According to r²SCAN, Fe on C's site in 3C-SiC (F-43m) (charge +1, 1 unpaired electron, Fe relaxed off the site, like an interstitial beside a vacancy) has an interatomic distance from Fe to each of its 2 nearest Si among the neighbours of Fe and of its original site of 2.10 Å, a Fe–Si bond-stretching force constant k (2 closest Si among the neighbours of Fe and of its original site) of 14.9 eV/Å², an interatomic distance from Fe to its 3rd nearest Si among the neighbours of Fe and of its original site of 2.12 Å, a Fe–Si stretching force constant for the 3rd nearest Si among the neighbors of Fe and of its initial site of 12.8 eV/Å², an interatomic distance from Fe to each of its 2 nearest C among the neighbours of Fe and of its original site of 2.21 Å and a Fe–C bond-stretching force constant k (2 closest C among the neighbours of Fe and of its original site) of 3.4 eV/Å².
At the HSE level, the iron interstitial in zinc-blende GeSi (F-43m) (ordered model, neutral, 2 unpaired electrons) (remark: from a small supercell, whose images affect the defect strongly) shows a d(Fe–Si) for the 4 closest Si atoms of 2.42 Å, a radial force constant kr between Fe and each of its 4 nearest Si neighbours of 2.4 eV/Å², a d(Fe–Ge) for the 6 closest Ge atoms of 2.80 Å and a radial force constant kr between Fe and each of its 6 nearest Ge neighbours of 1.3 eV/Å².